Computed values

1. InAlAs₂(110)/vanadium tetraphosphide interface: DFT (r2SCAN) energy per unit interface area 1.28 J/m²
2. gold(111) on a wurtzite-structured beryllium oxide (101̄0) substrate: r²SCAN+rVV10 with HSE06 band edges electron barrier height 5.77 eV
3. Fm-3m CeO2(110) on I-42d ZnGeAs2(110): r²SCAN+rVV10 with HSE06 band edges valence band offset ΔEv (positive if lower in ZnGeAs₂) -2.74 eV, conduction band offset ΔEc (positive if lower in ZnGeAs₂) -0.29 eV
4. Ta(110) on MgO(110) (rock salt structure): r²SCAN+rVV10 (remark: this method failed a lab check: a work of adhesion's change between two substrates) interfacial cleavage energy 2.28 J/m², work of adhesion Wad (at most 2γ_metal) 2.28 J/m², Young's contact angle 102 deg
5. LaPb₃(100)/silver chloride (100) Schottky contact: r²SCAN+rVV10 with HSE06 band edges (remark: this method failed a lab check: a barrier's change between two metals on one substrate) electron barrier height 0.22 eV, hole barrier height 2.14 eV
6. hafnium silicate covered by largely disordered barium, with 7 interfacial O atoms per nm²: DFT (r2SCAN) (remark: a learned potential made the glass) work function of the separated electrode 2.456 eV
7. ZrW₂(111) on indium monoselenide (0001) (P6̄m2): r²SCAN+rVV10 minimum interfacial distance 2.54 Å, interface dipole (ID) -1.61 eV
8. P-4m2 AlGaAs2(112) [zincblende (110)] on I-42d AgInS2(110), fit 2: r²SCAN+rVV10 (remark: not checked against measurements) valence band offset ΔEv (positive if lower in AgInS₂) 0.42 eV, conduction band offset ΔEc (positive if lower in AgInS₂) 1.00 eV
9. silver(111)/indium fluoride (0001) Schottky contact: r²SCAN+rVV10 with HSE06 band edges (remark: this method failed a lab check: a barrier's change between two metals on one substrate) electron barrier height 1.42 eV, hole barrier height 5.02 eV
10. AlSb (space group F-43m): dielectric-dependent hybrid r²SCAN theoretical SOC-corrected band gap 1.70 eV; vs experiment: band gap = 1.6 eV (sphalerite, 298 K)
11. P-4m2 InGaAs2(100) [zincblende (110)] on Fm-3m GeTe(110): r²SCAN+rVV10 work of separation (WoS) 0.82 J/m², minimum interfacial distance 2.67 Å, interface dipole (ID) 0.00 eV
12. silica covered by Ru₃Ta: r²SCAN with HSE06 band edges (remark: a learned potential made the glass; doubtful) hole barrier height 4.89 eV